Q: What does rev-vdW-DF2 give for the step in which adsorbed CH2CHCO and adsorbed O react to give adsorbed CHCHCO and adsorbed OH on Ru(0001)?
A: The C-H bond length in the transition state (breaking bond) is 1.54 Å, the d(H–O) at the transition state for the incipient bond is 1.31 Å, the TS imaginary mode frequency with a frozen slab (absolute value) is 1615 cm-1, the net Bader charge on the adsorbate in the activated complex is -1.49 e and the ZPE correction to Ea,fwd is -0.13 eV.